{"compound": "glassy GeSbSeS (atomic ratio Ge:Sb:Se:S = 14:25:26.8:34.2)", "method": "r2SCAN+D3", "remark": "a learned potential made the glass", "formation energy [eV per atom]": -0.222}
{"compound": "glassy Hf₁₉.₃Si₁₄O₆₆.₇", "method": "r2SCAN+rVV10", "remark": "a learned potential made the glass", "volumetric mass density [g/cm3]": 6.282, "elastic modulus [GPa]": 110, "mean coordination of the cations": 5.21, "bond length (mean) [Å]": 1.943, "formation energy [eV per atom]": -3.36}
{"compound": "amorphous Si77Zr23 oxide", "method": "DFT (r2SCAN)", "remark": "a learned potential made the glass", "εs": 5.91}
{"compound": "glassy GeSbTeSe (atomic ratio Ge:Sb:Te:Se = 25:34:7:34)", "method": "DFT (r2SCAN)", "remark": "a learned potential made the glass", "εs": 28.0}
{"compound": "glassy Hf₂₀.₇Si₁₂.₇O₆₆.₇", "method": "r2SCAN+rVV10", "remark": "a learned potential made the glass", "volumetric mass density [g/cm3]": 6.748, "elastic modulus [GPa]": 102, "mean coordination of the cations": 5.43, "bond length (mean) [Å]": 1.975, "formation energy [eV per atom]": -3.40}
{"compound": "amorphous In57Ga21Zn13Hf9 oxide", "method": "r2SCAN with HSE06's shift", "remark": "a learned potential made the glass", "refractive index (633 nm)": 2.060}
{"compound": "glassy Ta–Al–Zr–Si–O (13.6 at.% Ta, 11.9 at.% Al, 5 at.% Zr, 2.6 at.% Si and 66.9 at.% O)", "method": "DFT (r2SCAN)", "remark": "a learned potential made the glass", "εs": 13.1}
{"compound": "glassy GeAsSbTe (atomic ratio Ge:As:Sb:Te = 18:16:5:61)", "method": "r2SCAN with HSE06's shift", "remark": "a learned potential made the glass; this method failed a lab check: Tauc gap, between like materials", "calculated Tauc gap energy ET [eV]": 0.621}